At the optB88-vdW level, Cs$_2$Ag$_2$Cd$_2$Te$_3$Se (C2) shows a m$_e$* of 0.14 m_e.
According to r²SCAN+rVV10, LiZnAs (R-3m) has a m$_e$* of 0.11 m_e.
At the r2SCAN level, BaMgO2 (P4/nmm) shows a m$_e$* of 0.52 m_e.
At the optPBE-vdW level, KRb3Sr4As4 (I4mm) shows a m$_e$* of 0.22 m_e.
At the LDA level, calcium lithium phosphide (CaLi$_4$P$_2$) (R$\bar{3}$m) shows a m$_e$* of 0.43 m_e.
According to PBEsol, magnesium aluminum bismuth oxide (Mg$_2$AlBiO$_6$) (R3) has a m$_e$* of 0.39 m_e.
At the r2SCAN level, Mg2NaAlTe4 (I-42m) shows a m$_e$* of 0.21 m_e.
According to r²SCAN+SOC, Na$_2$In$_2$S$_3$Se (C2) has a m$_e$* of 0.28 m_e.